Calculated properties

According to r²SCAN+rVV10, Fm-3m ScAs(100) on Im-3m W(100), fit 3 has a work of separation W$_{sep}$ of 3.00 J/m2, a shortest interfacial contact distance of 2.51 angstrom and a contact potential difference of -0.167 eV.
According to r²SCAN+rVV10, hexagonal WC (11$\bar{2}$0) covered by trigonal PtSe$_{2}$ (0001) has a work of separation W$_{sep}$ of 1.42 J/m2, a shortest interfacial contact distance of 2.48 angstrom and a contact potential difference of 0.165 eV.
According to r²SCAN+rVV10, sodalite-type Ca$_{4}$Al$_{6}$O$_{13}$ (100) covered by B3 AlSb (100) has a work of separation W$_{sep}$ of 1.09 J/m2, a shortest interfacial contact distance of 1.74 angstrom and an interface dipole Δ of 2.23 eV.
According to r²SCAN+rVV10, an Au (111)/TaN-terminated Ta$_{2}$N ($\bar{1}$2$\bar{1}$1) (ε-Fe2N type) stack has a work of separation W$_{sep}$ of 3.07 J/m2 and an interfacial spacing d of 2.23 angstrom.
At the r²SCAN+rVV10 level, tetragonal BaO$_{2}$ (001) covered by rhombohedral YOF (0001) shows a work of separation W$_{sep}$ of 0.343 J/m2, a shortest interfacial contact distance of 2.55 angstrom and an interface dipole Δ of -0.0343 eV.
According to r²SCAN+rVV10, Pnma TiSi(001) on C2/c Lu2SiO5(20-1) (remark: this method failed a lab check: work of separation) has a work of separation W$_{sep}$ of 1.21 J/m2.
According to r²SCAN+rVV10, orthorhombic CaZrO$_{3}$ (010) covered by tetragonal RbN$_{3}$ (112) has a work of separation W$_{sep}$ of 0.897 J/m2, a shortest interfacial contact distance of 2.38 angstrom and an interface dipole Δ of -1.63 eV.
At the r²SCAN+rVV10 level, hexagonal YSi$_{2}$ (10$\bar{1}$1) covered by rhombohedral Ni$_{3}$Se$_{2}$ (10$\bar{1}$1) shows a work of separation W$_{sep}$ of 1.52 J/m2, a shortest interfacial contact distance of 2.19 angstrom and a contact potential difference of 0.493 eV.
According to r²SCAN+rVV10, cuprite Cu$_{2}$O (111) covered by cubic Laves phase PrMg$_{2}$ (111) (remark: this method failed a lab check: work of separation) has a work of separation W$_{sep}$ of 2.69 J/m2.
According to r²SCAN+rVV10, cubic RuAl (110) covered by cubic NiAl (110), lattice match 2 has a work of separation W$_{sep}$ of 4.34 J/m2, a shortest interfacial contact distance of 2.51 angstrom and a contact potential difference of 0.0985 eV.
At the r²SCAN+rVV10 level, monoclinic HfO$_{2}$ (111) covered by NaCl-type TbAs (100) (remark: this method failed a lab check: work of separation) shows a work of separation W$_{sep}$ of 1.08 J/m2.
According to r²SCAN+rVV10, orthorhombic Si$_{2}$CN$_{4}$ (100) covered by orthorhombic Rb$_{2}$ZnCl$_{4}$ (011), lattice match 2 has a work of separation W$_{sep}$ of 0.719 J/m2, a shortest interfacial contact distance of 1.91 angstrom and an interface dipole Δ of -1.66 eV.
At the r²SCAN+rVV10 level, cubic KCl (100) covered by cubic HoTe (100) (remark: this method failed a lab check: work of separation) shows a work of separation W$_{sep}$ of 0.460 J/m2.
According to r²SCAN+rVV10, orthorhombic TiSi (110) covered by fcc Ni (100) has a work of separation W$_{sep}$ of 4.39 J/m2, a shortest interfacial contact distance of 2.22 angstrom and a contact potential difference of 0.931 eV.
At the r²SCAN+rVV10 level, orthorhombic perovskite YScO$_{3}$ (001) covered by tetragonal SnO$_{2}$ (100) shows a work of separation W$_{sep}$ of 3.00 J/m2, a shortest interfacial contact distance of 1.98 angstrom and an interface dipole Δ of 2.56 eV.
At the r²SCAN+rVV10 level, hexagonal MgTe (11$\bar{2}$0) covered by tetragonal Ga$_{2}$AsP (001) [zincblende (100)] shows a work of separation W$_{sep}$ of 0.888 J/m2, a shortest interfacial contact distance of 2.55 angstrom and an interface dipole Δ of -0.370 eV.